First-principles data

We ran PET-MAD (a learned potential, unrelaxed) on P for Ge in plane 2 (site 4, with 1 Ti, 2 Ge and 2 Si as neighbours) at a contact of amorphous Ti0.50(Si,Ge)0.50 on Si0.5Ge0.5, sample 1 and found that its E_seg relative to the bulk is -0.0463 eV.
We ran r2SCAN (VASP, relaxed, k points: 6, spin orbit: False) on a-Pt0.50Si0.50/Si (contact sample 3, dopant: As_Si, plane 5, site 1, NN: 4 Si) and found that its E_seg relative to the bulk is -0.622 eV, its change in electron barrier height (ΔΦ_B,n) is -1.22 eV and its extra volume due to the impurity atom is 2.46 Å3.